Calculated properties

thermal ALD of NiSi on Ni/Si-terminated NiSi(010) (axes b < a < c) from Ni(acac)2, then SiH2Cl2, doses: 10 Pa for 2 s then 100 Pa for 10 s, with 5 s purges, acac: acetylacetonate by a mean-field microkinetic model on rev-vdW-DF2 (worse than guessing on published processes) (remark: this model missed its lab check; the precursor already loosens a ligand as it lands; the model has no sink for the precursor's carbon, so any that stays limits growth; saturation is unsure, as dense layers rebuild the surface; no growth of NiSi, with solid SiO2 favoured; that may be false, as this functional puts deposition too far uphill) -> net Ni GPC at 100 °C 0.00 atoms/nm², net Si GPC at 100 °C 0.00 atoms/nm², net Ni GPC at 200 °C 0.00 atoms/nm², net Si GPC at 200 °C 0.0091 atoms/nm², net Ni GPC at 300 °C 0.00 atoms/nm², net Si GPC at 300 °C 0.00 atoms/nm²
thermal ALD of Ni on Ni(111) from Ni(acac)2, then AlH3(N(CH3)3), doses: 10 Pa for 2 s then 100 Pa for 10 s, with 5 s purges, acac: acetylacetonate by a mean-field microkinetic model on r2SCAN+rVV10//rev-vdW-DF2 (worse than guessing on published processes) (remark: this model missed its lab check; the model has no sink for the precursor's carbon, so any that stays limits growth; the cycles deposit an excess of the co-reactant's metal, off the film's composition, with solid C favoured; the co-reactant alone keeps depositing its own metal) -> net Ni GPC at 100 °C 0.21 atoms/nm²
thermal ALD of Ni2Si on Ni-terminated δ-Ni2Si(100) (axes b < a < c) from Ni(iPr-amd)2, then SiH3CH3, doses: 10 Pa for 2 s then 100 Pa for 10 s, with 5 s purges, iPr-amd: N,N'-diisopropylacetamidinate by a mean-field microkinetic model on optB88-vdW//rev-vdW-DF2 (worse than guessing on published processes) (remark: this model missed its lab check; growth from the precursor alone may be false; the model has no sink for the precursor's carbon, so any that stays limits growth; saturation is unsure, as dense layers rebuild the surface; no growth of Ni2Si, with solid C favoured; that may be false, as this functional puts deposition too far uphill; a gap in growth may be false, as a full layer can jam in the model) -> net Ni GPC at 100 °C 0.075 atoms/nm², net Si GPC at 100 °C 0.15 atoms/nm²